First-principles data

We ran HSE on w-AlN:Y with Y at 50% of cation sites (single-domain, fully relaxed Al$_{24}$Y$_{24}$N$_{48}$ supercell, one special quasi-random structure) (remark: not checked against measurements) and found that its elastic stiffness constant C$_{11}$ is 207 GPa, its elastic stiffness constant C$_{12}$ is 123 GPa, its elastic stiffness constant C$_{13}$ is 114 GPa, its elastic stiffness constant C$_{33}$ is 172 GPa and its elastic stiffness constant C$_{44}$ is 79 GPa.